Computed values

Q: What does ωB97M-V/SMD//B3LYP-D4 give for the second transition state in the aqueous cleavage of the Si-O bond of SiF3-OSO2OH (a cluster model of SiO2 in sulfuric acid) by F⁻ (3 further explicit waters, etchant at 1 mol/L, associative path; at this point: Si-O forms and H transfer)?
A: The bond order (Wiberg) of the Si–O linkage to the departing fragment is 0.58, the IAO atomic charge at the Si centre is 2.03 e, the IAO partial charge of the leaving oxygen atom is -0.95 e and the Wiberg bond order of the Si–O bond being formed is 0.09.

Task: estimate the ωB97M-V/SMD//B3LYP-D4 result for the second intermediate in the aqueous cleavage of the Si-O bond of Si(OH)3-OSi(OH)3 (a cluster model of SiO2) by H2O2 (keeping its O-O bond) (3 further explicit waters, etchant at 1 mol/L, associative path; at this point: adduct).
Answer: bond order (Wiberg) of the Si–O linkage to the departing fragment 0.37, IAO atomic charge at the Si centre 1.88 e and IAO partial charge of the leaving oxygen atom -0.86 e

Task: estimate the ωB97M-V/SMD//B3LYP-D4 result for the first intermediate in the aqueous cleavage of the Si-O bond of Si(OH)3-OSiH3 (a cluster model of SiO2) by HF with acetic acid (3 further explicit waters, etchant at 1 mol/L, its parts already together, associative path; at this point: adduct).
Answer: bond order (Wiberg) of the Si–O linkage to the departing fragment 0.53, IAO atomic charge at the Si centre 1.91 e, IAO partial charge of the leaving oxygen atom -1.02 e and Wiberg bond order of the new Si–F bond 0.49

Q: What does ωB97M-V/SMD//B3LYP-D4 give for TS1 for Si-O hydrolysis of Si(OSiH₃)(OH)F-OSiH₃ (SiO₂ cluster model) in water (3 further explicit waters, in pure water, associative path; at this point: Si-O forms)?
A: The bond order (Wiberg) of the Si–O linkage to the departing fragment is 0.71, the IAO atomic charge at the Si centre is 1.94 e, the IAO partial charge of the leaving oxygen atom is -1.02 e and the Wiberg bond order of the Si–O bond being formed is 0.23.